Computed values

Q: What does r²SCAN give for ilmenite-type sodium niobate?
A: The C33 is 102.4 GPa, the C44 is 31.09 GPa, the polycrystalline Poisson's ratio ν (Hill average) is 0.286, the longitudinal wave velocity of the polycrystalline aggregate is 5.844 km s⁻¹, the aggregate shear-wave velocity VS is 3.199 km s⁻¹ and the Debye temperature from elastic constants is 454.0 K.

Q: What does PBEsol give for cubic Sn5Ge3 [P-43m] (ε_biax = +1.2% in the (001) plane)?
A: The volume is 30.5 Å³ per atom.